Simulation summary

gas-phase abstraction Ru(Me-amd)2(CO)2 + H → Ru(CH3NC(CH2)NCH3)(Me-amd)(CO)2 + H2, Me-amd: N,N'-dimethylacetamidinate
functional: PBE0-D3(BJ)//ωB97X-D3(BJ)
remark: the same calculation in ωB97M-V missed its lab check on transition metals' reaction enthalpies
reaction enthalpy at 298 K: -31.8 kJ/mol

addition reaction MoO2I2 + N2H4 → MoO(NH2NH)(OH)I2 in the gas phase
functional: CCSD(T)//ωB97X-D3(BJ)
remark: not checked against measurements
reaction enthalpy at 298 K: -40.7 kJ/mol

gas-phase reaction RhCp(CO)2 + NH3 → Rh(NH2)(CO)2 + CpH
functional: PBE0-D3(BJ)
remark: not checked against measurements
reaction enthalpy at 298 K: 180.7 kJ/mol
reaction entropy at 298 K and 1 bar: 31 J/(mol K)

gas-phase reaction BH2I → BHI + H
functional: ωB97M-V//PBE0-D3(BJ)
remark: not checked against measurements
reaction enthalpy at 298 K: 439.0 kJ/mol

gas-phase reaction In(NEt2) → InH + EtN=CHMe
functional: CCSD(T)//PBE0-D3(BJ)
remark: not checked against measurements
reaction enthalpy at 298 K: 131.3 kJ/mol

the gas-phase reaction In(NEtMe)3 → In(NHMe)(NEtMe)2 + C2H4
functional: PBE0-D3(BJ)
remark: not checked against measurements
reaction enthalpy at 298 K: 93.0 kJ/mol
reaction entropy at 298 K and 1 bar: 175 J/(mol K)

gas-phase reaction Ru(acac)3 + H2 → RuH(acac)2 + Hacac, acac: acetylacetonato
functional: ωB97M-V//PBE0-D3(BJ)
remark: not checked against measurements
reaction enthalpy at 298 K: 100.4 kJ/mol
Gibbs energy of reaction at 298 K and 1 bar: 72 kJ/mol
Gibbs energy of reaction at 500 K and 1 bar: 51 kJ/mol
Gibbs energy of reaction at 700 K and 1 bar: 32 kJ/mol

homogeneous gas-phase silylation step HfF4 + Si2H6 → Hf(SiH3)F3 + SiH3F
functional: r2SCAN-D4//ωB97X-D3(BJ)
remark: not checked against measurements
reaction enthalpy at 298 K: 100.2 kJ/mol

the gas-phase oxidative addition Cu(acac) + H2 → CuH2(acac), acac: acetylacetonate
functional: r2SCAN-D4//ωB97X-D3(BJ)
remark: the same calculation in ωB97M-V missed its lab check on transition metals' reaction enthalpies; a species has a lower, rearranged form; a species is a high-lying triplet, not what would really form
reaction enthalpy at 298 K: 174.0 kJ/mol

bimolecular gas-phase abstraction step SiH3 + YCl3 → SiH3Cl + YCl2
functional: r2SCAN-D4//ωB97X-D3(BJ)
remark: the same calculation in ωB97M-V missed its lab check on transition metals' reaction enthalpies
reaction enthalpy at 298 K: 69.4 kJ/mol

the gas-phase ligand exchange InF3 + AlCl3 → InClF2 + AlCl2F
functional: CCSD(T)//ωB97X-D3(BJ)
remark: not checked against measurements
reaction enthalpy at 298 K: -88.3 kJ/mol

gas-phase ligand exchange Rh(C2H4)2Cp + Al(CH3)3 → Rh(C2H4)2(CH3) + Al(CH3)2Cp
functional: PW6B95-D3(BJ)//ωB97X-D3(BJ)
remark: not checked against measurements
reaction enthalpy at 298 K: 116.9 kJ/mol

gas-phase reaction GeH3(NEt2) → GeH4 + EtN=CHMe
functional: PBE0-D3(BJ)
remark: not checked against measurements
reaction enthalpy at 298 K: 70.0 kJ/mol
reaction entropy at 298 K and 1 bar: 151 J/(mol K)

the gas-phase reaction NbMe5 + H2O → NbMe4(OH) + CH4
functional: r2SCAN-D4//PBE0-D3(BJ)
remark: not checked against measurements
reaction enthalpy at 298 K: -167.6 kJ/mol

the gas-phase reaction Si(OCH3)3(CH2CH2CH3) + SiF(OSiH3)3 → SiF(OCH3)2(CH2CH2CH3) + Si(OCH3)(OSiH3)3, second reactant: a molecular model of a fluoride; surface modeled: silica
functional: r2SCAN-D4//ωB97X-D3(BJ)
remark: not checked against measurements
reaction enthalpy at 298 K: -10.5 kJ/mol

gas-phase proton-transfer reaction Zn(CH3)2 + HCl → Zn(CH3)Cl + CH4
functional: CCSD(T)//ωB97X-D3(BJ)
reaction enthalpy at 298 K: -154.8 kJ/mol

the gas-phase ligand exchange HfF4 + Si2H6 → HfHF3 + SiH3SiH2F
functional: r2SCAN-D4//ωB97X-D3(BJ)
remark: not checked against measurements
reaction enthalpy at 298 K: 104.7 kJ/mol

the gas-phase addition OsO4 + H2 → OsH(O)3(OH)
functional: PBE0-D3(BJ)//ωB97X-D3(BJ)
remark: not checked against measurements; a species has a lower, rearranged form
reaction enthalpy at 298 K: 55.9 kJ/mol

the gas-phase reaction Ru(tmm)(CO)2 + C6H5OH → RuH(OC6H5)(tmm)(CO)2, second reactant: a molecular model of a phenolic hydroxyl; surface modeled: an oxidised carbon mask, or a resist; tmm: trimethylenemethane
functional: r2SCAN-D4//ωB97X-D3(BJ) (ωB97X-V for some structures)
remark: not checked against measurements; a species has a lower, rearranged form; a species is a high-lying triplet, not what would really form
reaction enthalpy at 298 K: 101.1 kJ/mol

gas-phase reaction Ru(EtCp)Me(CO)2 + NH3 → Ru(EtCp)(NH2)(CO)2 + CH4
functional: ωB97M-V//PBE0-D3(BJ)
remark: not checked against measurements
reaction enthalpy at 298 K: 15.2 kJ/mol
Gibbs energy of reaction at 298 K and 1 bar: 16 kJ/mol
Gibbs energy of reaction at 500 K and 1 bar: 17 kJ/mol
Gibbs energy of reaction at 700 K and 1 bar: 19 kJ/mol

gas-phase reaction Hf(CH3)2Cp2 → Hf(cyclo[CCHCHCHCH])(CH3)Cp + CH4
functional: r2SCAN-D4//PBE0-D3(BJ)
remark: not checked against measurements
reaction enthalpy at 298 K: 219.4 kJ/mol

homogeneous gas-phase silylation step ZrCl4 + SiHCl3 → Zr(SiCl3)Cl3 + HCl
functional: PW6B95-D3(BJ)//ωB97X-D3(BJ)
remark: not checked against measurements
reaction enthalpy at 298 K: 180.6 kJ/mol

the gas-phase reaction Sc(MeCp)3 → Sc(cyclo[C(CH2)CHCHCHCH])(MeCp) + cyclo[C(CH3)CHCH2CHCH]
functional: rev-vdW-DF2//PBE0-D3(BJ)
remark: not checked against measurements
reaction enthalpy at 298 K: 180.5 kJ/mol

gas-phase reaction Ge(OEt)4 + H2S → Ge(OEt)3(SH) + EtOH
functional: CCSD(T)//PBE0-D3(BJ)
remark: not checked against measurements
reaction enthalpy at 298 K: 1.6 kJ/mol